Simulation summary

Task: estimate the PBEsol on HSE06 geometries result for tantalum on the hafnium site (Ta$_{Hf}$) in HfO$_2$ (Pca2$_1$) (charge -2, spin 1/2, about C1 symmetry, nucleus: Hf with 7 O at 2.05 to 2.44 Å, 3.09 Å from the atom with the most spin) (remark: this charge is never the stable one; the electron may be partly the host's own).
Answer: net spin on the atom (in its Voronoi cell) 0.101 electrons